Simulation summary

Formula  Symmetry  System  Functional  Remark  Result
HfSiO4  I41/amd  Si on Hf's site next to Si on Hf's site, charge +3, C1 symmetry, local vibrational mode: the highest of 4 found about its light atoms, in a phonon gap  HSE06 at r2SCAN's lattice  its lab check passed, but had no case like this; further local modes may be missing  wave number within the harmonic approximation 768 cm⁻¹
bare β-Ga2O3(010)  -  band of the umbrella of CH3 bonded to N (mixed with the antisymmetric deformation of CH3 bonded to Si; 2 modes per cell) at the reacting site after the step SiMe3(NMe2) → SiMe3* + NMe2*, 1.4 nm² cell  r2SCAN+rVV10  such values missed their lab check in r2SCAN+rVV10; the product may have lower forms  intensity-weighted harmonic frequency ΣI_iω_i/ΣI_i 1459 cm⁻¹
low-cristobalite SiO₂(101) (single-silanol coverage: 4.9 nm⁻²)  -  band of the O-C stretch of CH bonded to two C and O (mixed with the rock of CH3 bonded to C; the higher in wavenumber of 2 such; one mode per cell) at the reacting site after the step O-SiMe3* + [AlMe2(OiPr)]2 → O-Al2Me3(OiPr)2* + SiMe4 (earlier: SiMe3(NMe2) binds at O-H and loses NMe2 as HNMe2), 1.6 nm² per periodic cell  PBEsol  such values missed their lab check in r2SCAN+rVV10; the product may have lower forms  wave number (harmonic) 988 cm⁻¹
hydroxylated (1̄11) surface of monoclinic HfO₂ with 2.3 terminal OH/nm² and 2.3 bridging OH/nm²  -  band of the O-H stretch of hydrogen-bonded OH bonded to two Hf (one mode per cell) at the reacting site before the step O-H* + GaEt3 → O-GaEt2* + C2H6, 1.3 nm² per periodic cell  PBEsol  such values missed their lab check in r2SCAN+rVV10  wave number (harmonic) 2687 cm⁻¹
MgO  Fm-3m  Al on Mg's site next to interstitial H, charge 0, Cs symmetry, local vibrational mode: the 3rd highest of 4  RPBE at r2SCAN's lattice  -  harmonic frequency calculated in the 78-atom host supercell with one k-point 1513 cm⁻¹
(001) face of silicon (2×1 structure, rest of the surface covered with H)  -  band of the symmetric Ge-H stretch of GeH2 bonded to Ge and Si (one mode per cell) at the reacting site after the step Ge2H6(g) → Ge2H5* + H* (at the two atoms of one dimer (bare Si and bare Si)), 2.4 nm² per periodic cell  rev-vdW-DF2  the product may have lower forms  wave number (harmonic) 2005 cm⁻¹
Ru(0001) with no preadsorbed species  -  band of the antisymmetric Ru-C stretch of CH2 bonded to three Ru (the lower in wavenumber of 2 such; one mode per cell) at the reacting site after the step Me* → CH2* + H* (earlier: Me is adsorbed alone), 1.0 nm² per periodic cell  PBEsol  such values missed their lab check in r2SCAN+rVV10; the product may have lower forms  wave number (harmonic) 360 cm⁻¹
bare GaN(101̄0) surface  -  band of the symmetric C-H stretch of CH3 bonded to Si (the higher in wavenumber of 2 such; 2 modes per cell) at the reacting site after the step SiMe3(NMe2) → SiMe3* + NMe2*, 1.0 nm² per periodic cell  r2SCAN+rVV10  the product may have lower forms  intensity-weighted harmonic frequency ΣI_iω_i/ΣI_i 3014 cm⁻¹; anharmonic vibrational frequency in the Morse approximation 2886 cm⁻¹; harmonic vibrational frequency upon H-to-D isotopic substitution 2169 cm⁻¹
hexagonal lanthanum oxide  P3̄m1, #164  nearest-neighbor Oᵢ–Oᵢ pair, charge -2, at a 6-fold site of O, C1 symmetry, local vibrational mode: the 3rd highest of 6  RPBE at r2SCAN's lattice  its lab check passed, but had no case like this; may lie within the host's longitudinal optical band  harmonic frequency calculated in the 70-atom host supercell with one k-point 581 cm⁻¹
germanium (100)-(2×1) surface with one OH group and one hydrogen atom per dimer and the groups lined up on one side of the row  -  band of the symmetric N-C stretch of CH3 bonded to N (3 modes per cell) at the reacting site after the step O-H* + Hf(NMe2)4 → O-Hf(NMe2)3* + HNMe2, 1.3 nm² per periodic cell  r2SCAN+rVV10  the product may have lower forms  intensity-weighted harmonic frequency ΣI_iω_i/ΣI_i 959 cm⁻¹; harmonic vibrational frequency upon H-to-D isotopic substitution 829 cm⁻¹
β-Si₃N₄(0001) covered with NH₂ (6.0 nm⁻²) and NH (6.0 nm⁻²)  -  band of the antisymmetric Si-N stretch of NH2 bonded to two Si (mixed with the bend of NH bonded to two Si; 2 modes per cell) at the reacting site after the step N-MoF5* + NH3 → N-MoF4(NH2)* + HF (earlier: MoF6 binds at N-H and loses F as HF; one surface proton had also moved), 1.5 nm² per periodic cell  rev-vdW-DF2  such values missed their lab check in r2SCAN+rVV10; the product may have lower forms; less sure, as it couples to atoms that were held  intensity-weighted harmonic frequency ΣI_iω_i/ΣI_i 725 cm⁻¹
otherwise hydrogen-passivated Si₀.₇₅Ge₀.₂₅(001)-2×1 surface  -  band of the umbrella of SiH3 bonded to Si (2 modes per cell) at the reacting site after the step Si2H6(g) → SiH3* + SiH3* (at the two atoms of one dimer (bare Si and bare Si)), 2.4 nm² per periodic cell  r2SCAN+rVV10  the product may have lower forms  intensity-weighted harmonic frequency ΣI_iω_i/ΣI_i 857 cm⁻¹; harmonic vibrational frequency upon H-to-D isotopic substitution 638 cm⁻¹
wurtzite AlN  P63mc  Ge on Al's site next to interstitial H, charge 0, Cs symmetry, local vibrational mode: the highest of 3, mainly a stretch of Ge-H  r²SCAN  -  wave number within the harmonic approximation 1732 cm⁻¹; harmonic vibrational frequency of the deuterated defect (H → D) 1245 cm⁻¹
bare W(110)  -  band of the C-H stretch of CH3 bonded to N (the higher in wavenumber of 2 such; 2 modes per cell) at the reacting site after the step SiMe3(NMe2) → SiMe3* + NMe2*, 1.1 nm² cell  PBEsol  such values missed their lab check in r2SCAN+rVV10; the product may have lower forms  intensity-weighted harmonic frequency ΣI_iω_i/ΣI_i 2902 cm⁻¹
Ag(111) with no preadsorbed species  -  band of the symmetric C-H stretch of CH3 bonded to Si (3 modes per cell) at the reacting site after the step SiMe3(NMe2) → SiMe3* + NMe2*, 1.2 nm² per periodic cell  PBEsol  such values missed their lab check in r2SCAN+rVV10; the product may have lower forms  intensity-weighted harmonic frequency ΣI_iω_i/ΣI_i 2915 cm⁻¹
hydroxylated α-Al2O3(0001), with 15.3 bridging OH per nm²  -  band of the antisymmetric Hf-O stretch of OH bonded to Hf (mixed with the bend of OH bonded to Hf; the higher in wavenumber of 2 such; one mode per cell) at the reacting site before the step O-H* + O-Hf(OH)3* → (O)2Hf(OH)2* + H2O (earlier: HfCl4 binds at O-H and loses Cl as HCl, then H2O replaces the grafted group's Cl with OH, releasing HCl (three times)), 1.4 nm² cell  rev-vdW-DF2  such values missed their lab check in r2SCAN+rVV10  wave number (harmonic) 578 cm⁻¹
Mo(110)-(2×1)-O surface, 0.5 ML O in threefold hollows  -  band of the Mo-N stretch of NH2 bonded to Mo and N (mixed with the skeletal bend at NH bonded to two Mo and N; one mode per cell) at the reacting site after the step N2H4 → NHNH2* + H* (N2H4 dissociates at a bond to H), 1.1 nm² per periodic cell  PBEsol  such values missed their lab check in r2SCAN+rVV10; the product may have lower forms  wave number (harmonic) 411 cm⁻¹
zinc-blende gallium arsenide  -  nearest-neighbor Si_Ga–Be_Ga pair, charge 0, Cs symmetry, local vibrational mode: the 2nd highest of 6  RPBE at r2SCAN's lattice  -  harmonic frequency calculated in the 64-atom host supercell with one k-point 507 cm⁻¹
InGaZnO₄ (amorphous, surface OH: 6.9 nm⁻²)  -  band of the rock of CH3 bonded to Al (2 modes per cell) at the reacting site after the step O-H* + O-AlMe2* → (O)2AlMe* + CH4 (earlier: AlMe3 monomer binds at O-H and loses Me as CH4), 1.2 nm² per periodic cell  r2SCAN+rVV10  such values missed their lab check in r2SCAN+rVV10; one small patch, and a learned potential made the glass; noisy force constants; the product may have lower forms  intensity-weighted harmonic frequency ΣI_iω_i/ΣI_i 683 cm⁻¹
2H-tungsten diselenide  -  nearest-neighbor Hᵢ–V_W pair, 2H polytype, at the measured lattice, charge -2, Cs but nearly C2v symmetry, local vibrational mode: the 3rd highest of 3, a bend or wag of H across its bonds to W and W  PBEsol  -  wave number within the harmonic approximation 756 cm⁻¹
zinc-blende GaP  F-43m  O on P's site next to O on P's site, charge +2, C2v symmetry, local vibrational mode: the highest of 6 found about its light atoms, shared by the defect's O and O  HSE06 at r2SCAN's lattice  -  harmonic frequency calculated in the 64-atom host supercell with one k-point 460 cm⁻¹
ordered Hf₀.₅Zr₀.₅O₂  Pc, #7  nearest-neighbor Y_Zr–N_O pair, polar orthorhombic phase, Hf and Zr in alternate (001) planes, charge +2, at a 3-fold site of O, C1 symmetry, local vibrational mode: the only one  r²SCAN  its lab check passed, but had no case like this; the structure may be metastable in r2SCAN  wave number within the harmonic approximation 937 cm⁻¹; localised-mode wavenumber in the harmonic approximation for ¹⁵N rather than ¹⁴N on the defect's N site 916 cm⁻¹
monoclinic ZrO2  P21/c  Si on Zr's site next to Si on Zr's site, charge 0, C1 symmetry, local vibrational mode: the 2nd highest of 3  PBEsol at r2SCAN's lattice  its lab check passed, but had no case like this  harmonic frequency calculated in the 72-atom host supercell with one k-point 869 cm⁻¹
zinc-blende CdTe  F-43m  In on Cd's site next to interstitial H, charge 0, C3v symmetry, local vibrational mode: the highest of 3, mainly a stretch of In-H  r²SCAN  -  wave number within the harmonic approximation 1604 cm⁻¹; harmonic frequency calculated in the 64-atom host supercell with one k-point 1615 cm⁻¹; harmonic vibrational frequency of the deuterated defect (H → D) 1139 cm⁻¹
bare Rh(111)  -  band of the C-H stretch of CH3 bonded to two Rh (the lower in wavenumber of 2 such; one mode per cell) at the reacting site before the step Me* + H* → CH4 (earlier: CH4 dissociates at a bond to H), 1.0 nm² cell  rev-vdW-DF2  such values missed their lab check in r2SCAN+rVV10  wave number (harmonic) 2387 cm⁻¹
Ir(111) with no preadsorbed species  -  band of the antisymmetric C-H stretch of CH3 bonded to C (one mode per cell) at the reacting site after the step Pt(MeCp)Me3 → Pt(MeCp)Me2* + Me*, 1.0 nm² per periodic cell  r2SCAN+rVV10  such values missed their lab check in r2SCAN+rVV10; other bonds also changed, which the equation doesn't show; the product may have lower forms  wave number (harmonic) 3106 cm⁻¹; anharmonic vibrational frequency in the Morse approximation 2977 cm⁻¹; harmonic vibrational frequency upon H-to-D isotopic substitution 2304 cm⁻¹
tungstenite (tungsten disulfide)  P6₃/mmc, #194  nearest-neighbor V_S–N_S pair, 2H polytype, at the measured lattice, charge -1, C1 symmetry, local vibrational mode: the highest of 4, mainly a stretch of W-N  HSE06  -  wave number within the harmonic approximation 625 cm⁻¹